single gas-phase pair of neutral Ca and Rh atoms, lowest electronic state found, head-on collision, vs. center-of-mass energy
functional: scalar-relativistic MP2
remark: not checked against measurements
classical turning point at 30 eV: 1.250 Å
classical turning point at 100 eV: 1.015 Å
classical turning point at 300 eV: 0.803 Å
classical turning point at 1000 eV: 0.582 Å
classical turning point at 3000 eV: 0.398 Å

the gas-phase dissociation GeMe3(vinyl) → GeMe3 + C2H3
functional: ωB97M-V//ωB97X-D3(BJ)
remark: not checked against measurements
D_0: 3.78 eV

ScAl (Pm-3m), 0.2 at.% excess Sc
functional: RPBE + dilute-defect thermodynamics
remark: the same calculation in r2SCAN missed its lab check on diffusion in compounds
effective activation energy for Al vacancy-mediated diffusion at 300 °C (formation + migration): 2.20 eV
effective activation energy for Sc vacancy-mediated diffusion at 300 °C (formation + migration): 2.30 eV
apparent diffusion activation energy at 300 °C, Al antisite–vacancy complex mechanism, formation plus migration: 3.84 eV
apparent diffusion activation energy at 300 °C, Sc antisite–vacancy complex mechanism, formation plus migration: 1.98 eV
effective Ea of diffusion by the divacancy mechanism at 300 °C, sum of formation and migration energies: 2.55 eV
apparent activation energy for interstitial-mediated diffusion at 300 °C, Al interstitial, formation plus migration: 4.19 eV

bare W(110) surface, reaction Hf(NEtMe)4 → C12H31HfN4* + H* (by C-H scission; Hf(NEtMe)4 = tetrakis(ethylmethylamido)hafnium) at a full inhibitor layer of butanal (bound by butanal → C4H7O* + ½ H2; 4.0 per nm²), 1.48 nm² supercell
functional: optB88-vdW//r²SCAN+rVV10
remark: not checked against measurements
final-state energy with products adsorbed, relative to reactants at infinite separation: 0.78 eV